First-principles data

formula & symmetry & case & method & remark & result \\
\hline
monoclinic CuCrZrS₄ & No. 8 & - & r²SCAN & - & highest phonon frequency 396 cm-1; highest longitudinal phonon frequency at gamma 388 cm-1; mean phonon frequency 216 cm-1; Debye temperature of the mean phonon frequency 414 K; widest phonon gap 0 cm-1; zero point energy 40.2 meV/atom \\
monoclinic Ag₂CdSiTe₃Se & No. 8 & holes & HSE06+SOC & - & Seebeck coefficient at 600 K (doping 1e+18 per cm³) 570 μV/K; Seebeck coefficient at 600 K (doping 1e+19 per cm³) 378 μV/K; Seebeck coefficient at 600 K (doping 1e+20 per cm³) 215 μV/K; Seebeck coefficient at 600 K (doping 1e+21 per cm³) 97 μV/K \\
BaYAgTe3 & P21/m & - & r²SCAN and r²SCAN+rVV10 & - & highest polar longitudinal frequency 190 cm-1 \\
tetragonal ZrSnTe & No. 129 & - & r²SCAN+SOC & The undoped crystal's own electrons and holes change the coefficient by 10 μV/K or more up to 10²⁰ per cm³ at 300 K, up to 10²¹ at 600 K and up to 10²¹ at 900 K, and the second set's often at heavier doping and lower temperature too. Those values hang on the overlap, and on giving electrons and holes the same relaxation time. r2SCAN can close a real gap. HSE06 gives these bands no gap & undoped Seebeck coefficient (a, 300 K) 9 μV/K; undoped Seebeck coefficient (a, 600 K) 19 μV/K; undoped Seebeck coefficient (a, 900 K) 26 μV/K; undoped Seebeck coefficient (c, 300 K) -38 μV/K; undoped Seebeck coefficient (c, 600 K) -27 μV/K; undoped Seebeck coefficient (c, 900 K) -18 μV/K \\